Computed values

NaAcAu2P2 (P-3m1, no. 164) | r2SCAN meta-GGA | volume 22.2 Å³ per atom
FrNiInF6 (Imma, no. 74) | r2SCAN+U | hole mass (along a) 1.8 m_e
LaTi2Pt2 (I4/mmm, no. 139) | r2SCAN meta-GGA | mean Bader charge (La) 1.47 e | mean Bader charge (Ti) 1.37 e | mean Bader charge (Pt) -2.11 e
Zn2VIO7 (Pc, no. 7) | r2SCAN meta-GGA | mean Bader basin volume (Zn) 9.4 Å³ | mean Bader basin volume (V) 7.4 Å³ | mean Bader basin volume (I) 16.0 Å³ | mean Bader basin volume (O) 14.3 Å³
CdZnSn2Sb4 (I-4) | r2SCAN+rVV10 | elastic constant (C16) -0.2 GPa
Y3PdPt8 (R3m) | r2SCAN meta-GGA | plasma frequency 3.60 eV | rms Fermi velocity 3.53 ×10⁵ m/s | resistivity times mean free path 14.9 ×10⁻¹⁶ Ω m² | lowest plasma frequency 3.56 eV | highest plasma frequency 3.69 eV | resistivity times mean free path along best axis 14.7 ×10⁻¹⁶ Ω m²
C28H28N2Ni2O14 (P-1, no. 2) | r2SCAN+rVV10 shifted to the HSE06 gap | onset of direct absorption at 1 per μm 3.61 eV | computed onset above band gap 0.00 eV | onset of direct absorption at 10 per μm 3.72 eV | direct absorption at 589 nm 0.00 per μm | efficiency of an ideal solar cell 0.5 μm thick by direct absorption 0.8 %
Sr3Ga2Sn3 (Cmcm, no. 63) | HSE06 hybrid DFT | computed band gap 0.00 eV